| Formula | Space group | Case | Functional | Ir Mössbauer ΔEQ [mm/s] | Main component Vzz of the EFG tensor at Ir [×10²¹ V/m²] | Electric field gradient asymmetry η at the iridium nucleus |
|---|---|---|---|---|---|---|
| IrRhRuV | Pmmm, #47 | 193Ir Mössbauer parameters | r²SCAN | -0.51 | -3.32 | 0.13 |
| CoIrCl6 | P1 | 193Ir Mössbauer spectrum | r2SCAN+rVV10 | 0.76 | 4.70 | 0.56 |